First-principles data

With HSE06, we obtain for monoclinic potassium thallium chloride (KTl5Cl6) (C2/m) a theoretical energy gap of 3.50 eV.
With HSE06, we obtain for DySe2 (P4/nmm) (remark: 4f levels left out) a theoretical energy gap of 0.00 eV.
With r²SCAN, we obtain for monoclinic La-Co-Pt compound La4CoPt (C2/c) a theoretical energy gap of 0.00 eV.
Calculations on rhombohedral rubidium lanthanum bismuth sulfide (Rb4La3BiS8) (R-3m) with r2SCAN+rVV10 yield a theoretical energy gap of 2.87 eV.
With HSE06, we obtain for BaGe4O9 (P321) a theoretical energy gap of 5.20 eV.
With r²SCAN, we obtain for orthorhombic bismuth neptunium oxide (Bi2NpO6) (Pnnm) a theoretical energy gap of 1.75 eV.
With r²SCAN, we obtain for Y2Fe12P7 (P-6) a theoretical energy gap of 0.00 eV.
With HSE06, we obtain for monoclinic Cu2Ge2AsP3 (C2) a theoretical energy gap of 0.00 eV.
With HSE06, we obtain for SrLa2Si2 (P4/mbm) a theoretical energy gap of 0.00 eV.
Calculations on AuScSnSe3 (Pnma) with r2SCAN+rVV10 yield a theoretical energy gap of 0.08 eV.
Calculations on cubic niobium vanadium fluoride (NbVF6) (Fm-3m) with HSE06 yield a theoretical energy gap of 2.04 eV.
With HSE06, we obtain for triclinic barium tungsten nitride (BaWN3) (P1) a theoretical energy gap of 1.77 eV.
With HSE06, we obtain for tetragonal barium mercury bromide (BaHgBr4) (I4_1/a) a theoretical energy gap of 3.49 eV.
With HSE06, we obtain for monoclinic TlNpSe2F (P2_1/m) a theoretical energy gap of 1.93 eV.
Calculations on monoclinic potassium holmium yttrium oxide (K3Ho2YO6) (C2/m) with HSE06 (remark: 4f levels left out) yield a theoretical energy gap of 5.60 eV.
With HSE06, we obtain for K2Sr2TeO6 (C2/m) a theoretical energy gap of 4.00 eV.
With HSE06, we obtain for monoclinic calcium platinum gold antimonide (CaPtAuSb2) (P2_1/m) a theoretical energy gap of 0.00 eV.
Calculations on orthorhombic Rb2Se2S (Cmc2_1) with HSE06 yield a theoretical energy gap of 1.86 eV.
With HSE06, we obtain for C13H12F3IN2 (P-1) a theoretical energy gap of 4.38 eV.
Calculations on monoclinic copper platinum selenide (CuPtSe3) (C2/m) with HSE06 yield a theoretical energy gap of 0.00 eV.
Calculations on monoclinic potassium lithium cadmium oxide (KLiCd3O4) (Cm) with r²SCAN yield a theoretical energy gap of 1.14 eV.
Calculations on tetragonal BaFeAsF (P4/nmm) with r²SCAN yield a theoretical energy gap of 0.55 eV.
Calculations on rhombohedral cesium erbium selenide (CsErSe2) (R-3m) with HSE06 (remark: 4f levels left out) yield a theoretical energy gap of 2.57 eV.
Calculations on AuScTe2 (P-421m) with HSE06 yield a theoretical energy gap of 0.68 eV.